Simulation summary

- ordered In$_{0.5}$Al$_{0.5}$Sb (space group #115), (001)-plane biaxial strain: -2.25%, cell clamped out of plane: DFT-PBE (remark: without LO-TO splitting) ω$_{max}$(Γ) 315 cm-1